First-principles data

Co₂MnO₆Si (space group Pna2₁) was studied in r2SCAN+U, where its enthalpy of formation equals -2.0 eV atom⁻¹. Au₃LaNi₂Sb₄ (space group Pc) was studied in r2SCAN+rVV10, where its enthalpy of formation equals -0.4 eV atom⁻¹. Mg₂O₃Ti (space group P31m) (no spin) was studied in r2SCAN+U, where its enthalpy of formation equals -2.8 eV atom⁻¹. HfNiS₃ (space group Cmcm) was studied in r2SCAN+rVV10, where its enthalpy of formation equals -1.1 eV atom⁻¹. Within r2SCAN+rVV10, Mg₅P₂Si (space group P2₁/c) is found to have an enthalpy of formation of -0.5 eV atom⁻¹. Within r2SCAN meta-GGA, Fe₃Lu (space group R3̄m) is found to have an enthalpy of formation of 0.0 eV atom⁻¹. Within r2SCAN+U, CoFe2O4 (space group Imma) is found to have an enthalpy of formation of -1.6 eV atom⁻¹. Experimentally, CoFe2O4 (Fd-3m) has a formation enthalpy of -1089 kJ/mol (298 K). Within r2SCAN+rVV10, AuTaTe₅W (space group P2/c) is found to have an enthalpy of formation of -0.2 eV atom⁻¹. Within r2SCAN+U, FeMn₂O₉Sr₂Y (space group P3̄c1) is found to have an enthalpy of formation of -2.6 eV atom⁻¹. H₄Hf₃O₄ (space group I4/mmm) was studied in r2SCAN meta-GGA, where its enthalpy of formation equals -2.0 eV atom⁻¹. Within r2SCAN meta-GGA, B₂Mo₇ (space group P2₁/m) is found to have an enthalpy of formation of -0.1 eV atom⁻¹. Within r2SCAN+U+rVV10, CrSnSeO4 (space group P1) is found to have an enthalpy of formation of -1.7 eV atom⁻¹.